Calculated properties

Crystal	Space group	Case	Theory	Remark	Result
isolated neutral Tc–Cs atom pair	-	most stable electronic state found	scalar-relativistic r²SCAN	-	HOMO energy at 0.35 Å -4.68 eV; HOMO energy at 0.4 Å -3.72 eV; HOMO energy at 0.45 Å -4.63 eV; HOMO energy at 0.5 Å -5.62 eV; HOMO energy at 0.6 Å -3.46 eV; HOMO energy at 0.7 Å -3.31 eV
amorphous InGaO_x (In/Ga = 3/1)	-	O atom (bonded to 4 In at 2.14 to 2.21 Å), defect-free, melt-quenched sample 2	LAK on r²SCAN geometries	such values missed their lab check; a learned potential made the glass; the sign means little, as η is near 1	¹⁷O QCC (C_Q) 1.98 MHz
copper (Cu)	Fm-3m	substitutional-interstitial Al-H pair (Al on the Cu site), separated by 2.03 Å, 4 host atoms adjacent to both, 5 Cu around H, 108-site supercell	DFT-r2SCAN	-	nearest H–Cu separation 1.72 Å
Al_Hf substitutional defect in the Ti3AlC(001)/m-HfO2(001)/Ti3AlC(001) heterostructure	-	2.8 Å from the outermost electrode plane at interface 1, site bonded to 6 O, 7.5×10¹³ cm⁻²	DFT-HSE06	one site in one model; run without spin; only its sign was checked against measurements	electron barrier shift (positive for an increase in effective work function) 0.17 eV
wurtzite zinc oxide	P6_3mc	F_O-S_O pair, charge +1, atom: Zn with 2 O at 1.91 Å, 1 F at 2.17 Å and 1 S at 2.22 Å, 2.2 Å from the defect	DFT-r2SCAN	-	Zn Bader charge q (ground state) 1.20 e; defect-induced change in the Bader charge on zinc -0.07 e
monoclinic hafnia	P2_1/c	F_O-H_i pair, 4-coordinate O site, mean O–Hf bond length 2.20 Å, spin-only moments 1 μB (charge -1) and 0 μB (charge -2), charge -1 in a higher-lying local minimum	DFT-r2SCAN	it has rearranged away from the named sites; one charge is never the lowest (negative U); this method missed its lab check	(1-/2-) charge transition level above the VBM 4.44 eV; (1-/2-) charge transition level below the CBM 0.15 eV
gas-phase reaction Ir(EtCp)(cod) + NH3 → Ir(NH2)(cod) + EtCpH	-	cod: 1,5-cyclooctadiene	PBE0-D3(BJ)	not checked against measurements; a species has a lower, rearranged form	ΔrH(298 K) 227.6 kJ mol⁻¹; ΔS_rxn at 298 K and 1 bar 58 J/(mol K)
α-aluminum oxide	R-3c	Mg_Al-H_i pair, charge +2, spin 1, about C1 symmetry, nucleus: Mg with 6 O at 1.89 to 2.18 Å, part of the defect, 3.32 Å from the atom with the most spin	r²SCAN on HSE06 geometries	the isotropic part lacks core polarization	isotropic HFCC of magnesium-25 -0.04 MHz; dipolar hyperfine constant b(²⁵Mg) with A∥ = a + 2b -0.08 MHz
reaction AlH2(Me-amd)* → AlH(Me-amd)* + H* on Al/Rh-terminated RhAl(110)	-	Me-amd: N,N'-dimethylacetamidinate	harmonic transition-state theory on optB88-vdW//rev-vdW-DF2	the same calculation in rev-vdW-DF2 missed its lab check on barriers	log10 of the reverse rate coefficient in s⁻¹ per surface site at 300 °C, for unit coverages of the reacting species 12.6; log10 of the reaction probability per incident gas molecule at 300 °C 0.0
B- and P-doped silica glass with B:P:Si = 3:2:14 (simulated as Si28B6P4O75)	-	reaction Si-O + H2 → Si-H + H-O of one molecule with one Si-O bond, one bond selected for low ETS, r = 1.61 Å, CN(attacked Si) = 4 O, CN(leaving O) = 2 Si, θ(Si–O–Si) = 149°	transition-state theory on r²SCAN+rVV10	not checked against measurements; the glass is a bond-switching model; other bonds change too; no tunnelling or back reaction	base-10 logarithm of the ZPE-inclusive rate prefactor in s⁻¹ at 900 °C 11.6
free-standing monolayer 1H-MoTe2 with O in place of one Te of the upper face	-	laterally periodic 63-atom layer	r²SCAN+rVV10	-	highest filled level relative to the vacuum (upper face) -5.13 eV; lowest empty level relative to the vacuum (upper face) -4.00 eV
gaseous GeMeCl3	-	name: trichloro(methyl)germane	PBE0-D3(BJ)//ωB97X-D3(BJ)	not checked against measurements	VIE 11.08 eV; adiabatic ionization energy 10.56 eV; adiabatic electron affinity (AEA) 1.28 eV; VDE of the anion 3.08 eV
I4/mmm Pt2Si(112) roughened by 0.5 monolayer of its own atoms on random lattice sites	-	mean of 2 samples, 137 Å² surface cell	PBEsol + spin-orbit coupling + Boltzmann transport	the same calculation in r2SCAN missed its lab check on pure metals	fraction of drift momentum lost in surface scattering, 1 - p (0 if specular) 0.895; current-direction-averaged slope of film resistivity versus inverse thickness per surface, thick-film limit 27.87 μΩ cm nm; Δρ·d per surface, thick-film limit, I ∥ [11-1] 25.56 μΩ cm nm; Δρ·d per surface, thick-film limit, I ∥ [1-10] 30.23 μΩ cm nm
gas-phase dissociative electron attachment e⁻ + GeCl3(NHMe) → GeCl3 + NHMe⁻	-	-	PBE0-D3(BJ)//ωB97X-D3(BJ)	not checked against measurements	thermochemical reaction threshold ΔE(0 K) 2.88 eV
amorphous InGaZnO4	-	O atom (bonded to 2 Ga and 1 Zn; 2.88 Å from the defect) at an O vacancy (charge 0; the missing O was bonded to 2 Ga and 1 Zn; nearest metals Ga at 2.3 Å, Zn at 2.7 Å, Ga at 3.1 Å, Ga at 3.2 Å and Zn at 3.5 Å)	HSE06 on r²SCAN geometries	such values missed their lab check; a learned potential made the glass; includes a lasting rearrangement of the glass	¹⁷O QCC (C_Q) 5.59 MHz
cubic boron arsenide	-	W_B defect, relaxed off-site W, interstitial–vacancy-like configuration, defect charge -1	HSE06 (partly with r²SCAN force constants) + T-matrix	not checked against measurements; rough, as its electronic state depends on the k-points; rough, as it relaxed to another structure than r2SCAN's; that move may be an artifact of one k-point	resonant frequency of phonon–defect scattering 2.9 THz
single W adatom on a pseudomorphic W monolayer on Ta(110)	-	-	r²SCAN+rVV10	the added element's arrangement is assumed	shortest distance to an W atom at the transition state of the lowest-barrier hop 2.38 Å; height h at the TS of the most favorable hop, above the top atom of the clean surface 1.80 Å; QTAIM (Bader) charge at the saddle point of the lowest-barrier hop -0.18 e; abs(ms) of the adatom from Hirshfeld partitioning, saddle point of the lowest-barrier hop 0.00 μB
gaseous CHF2CHF2	-	name: 1,1,2,2-tetrafluoroethane	ωB97M-V//ωB97X-D3(BJ)	-	adiabatic ionization energy 11.41 eV
the gas-phase dissociative electron attachment e⁻ + Zn(OH)(Me-amd) → Zn(OH)⁻ + Me-amd	-	Me-amd: N,N'-dimethylacetamidinato	B2GP-PLYP-D3(BJ)//ωB97X-D3(BJ)	not checked against measurements	thermochemical reaction threshold ΔE(0 K) 2.25 eV
polar orthorhombic (Pca21) ZrO2 with Sb on 12.5% of the cation sites and compensating vacancies on 3.12% of the O sites	-	stress-free, one quasi-random Zr28Sb4O62 cell	r²SCAN+rVV10	-	ECN(Sb) 4.6; average bond length of Sb 2.140 Å; ECN(Zr) 6.4; average bond length of Zr 2.136 Å; ECN(O) 3.2; average bond length of O 2.136 Å
clean MgO(100) surface	-	surface Mg atom (bonded to 5 O, and to Cl of the adsorbate; level with the adsorbate-free surface's top heavy atom; one of 2 alike) beside intact adsorbed AlCl3, coverage = 0.71/nm2	r²SCAN on r²SCAN+rVV10 geometries	-	ground-state q_Bader(Mg) 1.68 e; atoms-in-molecules (AIM) charge on Mg with the core vacancy present and its charge counted 2.26 e
single Mn atom on freestanding monolayer h-BN with a tetravacancy (one N and its three nearest neighbours missing)	-	as adsorbed	r²SCAN+rVV10	this method missed its lab check	magnitude of z relative to the sheet midplane 0.04 Å
Al self-diffusion along the Σ5 (001) twist grain boundary in fcc Al	-	-	DFT-PBEsol	the same calculation in r2SCAN missed its lab check	activation energy for diffusion along [310] (including any defect formation energy) 0.58 eV; activation energy for diffusion along [-130] (including any defect formation energy) 0.61 eV; change in diffusion activation energy from bulk to boundary (direction of lowest activation energy) -0.81 eV
an isolated pair of neutral N and Zr atoms	-	lowest electronic state found, relative to the separate atoms	scalar-relativistic ωB97M-V	not checked against measurements	interatomic potential at 0.15 Å 9283.2 eV; interatomic potential at 0.2 Å 5435.6 eV; interatomic potential at 0.25 Å 3498.6 eV; interatomic potential at 0.3 Å 2313.5 eV; interatomic potential at 0.35 Å 1577.3 eV; interatomic potential at 0.4 Å 1109.5 eV
junction of (0001)-oriented hcp titanium with (110)-oriented bcc molybdenum	-	the lowest in energy of 3 small samples, listed from the bottom up, matched at 14:15 surface cells, strained by up to 0.7%, close-packed rows parallel, with about 50% of the atoms exchanged at random between the two interfacial planes	r²SCAN + Landauer transport	this method missed its lab check on sharp joins of pure metals; the mixing is imposed, and needn't be stable; may not be converged	spin-up resistance-area product 4.64 fΩ m²; RA_↓ 4.81 fΩ m²
a-TiO2 with a surface OH coverage of 4.1 per nm²	-	reaction HfCp(OMe)3 → Hf(C5H5)(OMe)2* + OMe* (HfCp(OMe)3 = (cyclopentadienyl)trimethoxohafnium), surface cell area 1.46 nm²	optB88-vdW//r²SCAN+rVV10	r2SCAN+rVV10 missed its lab check on barriers; one patch of a glass that a learned potential made; the saddle may be that of another motion	reaction barrier from the adsorbed state 0.61 eV; ΔE‡ relative to the separated reactants -1.62 eV
the reaction 3 IrCl(CO)3(g) + 13/4 Si2H6(g) → Ir3Si5(s) + 3/2 SiCl2(g) + 9 CO(g) + 39/4 H2(g)	-	-	RPBE//rev-vdW-DF2	this method missed its lab check, putting depositions too far uphill	electronic energy of reaction 0.77 eV; ΔrG at 200 °C, pi = 1 bar for every gas -7.94 eV; ΔrG at 300 °C, pi = 1 bar for every gas -9.56 eV; ΔrG at 400 °C, pi = 1 bar for every gas -11.19 eV
zinc-blende GaP	F-43m	As on P's site, in the growth that favours it most, with chemical potentials relative to the elements of -0.9 eV for As and -1.05 eV for P	r²SCAN with HSE06 band edges	not checked against measurements	energy of formation for net charge 0 with the electron chemical potential at the VBM 0.06 eV; energy of defect formation with the Fermi level at the gap centre 0.06 eV
gas-phase dissociation MgCl(NMe2) → MgCl + NMe2	-	-	ωB97M-V//ωB97X-D3(BJ)	not checked against measurements	D_0 2.88 eV
osmium (Os)	P6_3/mmc	W dissolved	RPBE on r²SCAN geometries	the same calculation in r2SCAN missed its lab check on differences between solutes	activation energy for vacancy-mediated diffusion at equilibrium, referenced to the most stable site 6.07 eV
alpha-quartz SiO2	P3221	vacancy of O, net spin 1 μB at charge +1 and 0 μB at charge 0, in a metastable form at charge +1	DD-r²SCAN	one charge is never the lowest (negative U); such values missed their lab check	PL FWHM (0 K, electron capture, initial charge +1) 0.84 eV; PL FWHM (0 K, hole capture, initial charge 0) 0.75 eV
gaseous W(CF3)Cl5	-	-	PBE0-D3(BJ)	-	W-C bond distance, center to ligand 2.260 Å; shortest W-Cl distance, centre to ligand 2.246 Å; r_max(W–Cl), central atom to ligand 2.317 Å; q_IAO of the central W 1.30 e; atoms-in-molecules (AIM) charge of the central W atom 2.48 e